DFT results

When a $\mathrm{Mg_{i}}$ center in Mg3 O4 Zn1 (P4/mmm, #123) (under the most favorable growth conditions for the defect) is calculated with r2SCAN with HSE06 band edges (remark: further charges may be stable), the midgap formation energy is 6.54 eV.
We ran r2SCAN with HSE06 band edges on a $\mathrm{H_{i}}$ center in Ca2 O8 Pt3 (R-3m, #166) (at the chemical potentials of the host's decomposition phases) (remark: further charges may be stable) and found that its formation energy (charge +1, Fermi level at VBM) is 0.00 eV and its formation energy (charge -1, Fermi level at VBM) is 3.09 eV.
We ran RPA+ on HSE06's orbitals on Hf migration by the interstitial mechanism in GaAs (zinc-blende, charge +2, unpaired electrons: 2) (remark: The search reached its limit of time before it had tried every likely hop, so a lower path is likelier than usual; If the spin changes on the way, to 0 unpaired electrons, the barrier in r2SCAN could be as low as 0.98 eV; If the spin changes on the way, to 0 unpaired electrons, the barrier in HSE06 could be as low as 1.01 eV) and found that its 3D migration barrier is 1.73 eV.
When migration of the $\mathrm{Ga_{Mg}}$–$\mathrm{v_{Mg}}$ pair in rock-salt MgO (q=-1) is calculated with HSE (remark: this method missed its lab check), the 3D migration barrier is 2.01 eV.
We ran r2SCAN+rVV10 on As3 In4 Sb1(111) (P-43m, #215) (outermost layer SbAs$_{3}$, subsurface In) and found that its WF is 5.77 eV.
We ran r2SCAN+rVV10 with HSE06 band edges on a $\mathrm{v_{S}}$ center in In2 S5 Zn2 (R3m, #160) (3a site (0, 0, 0.95), most favorable growth conditions for the defect) (remark: further charges may be stable; The perfect crystal gains by a distortion that a defect or a carrier set off in another calculation, so it is probably unstable at 0 K, and these numbers are for the undistorted form) and found that its midgap formation energy is 1.56 eV.
When a chemically disordered alloy of LaCo$_{0.75}$Ru$_{0.25}$Si (P4/nmm, #129) is calculated with r2SCAN+rVV10, the volume per atom is 20.0 Å³ per atom.
We ran HSE on migration of the $\mathrm{Ta_{Hf}}$–$\mathrm{v_{Hf}}$ pair in polar orthorhombic HfO$_{2}$ (q=-3) (remark: this method missed its lab check) and found that its ΔE$_{m}$ ([0 0 1] direction) is 2.79 eV.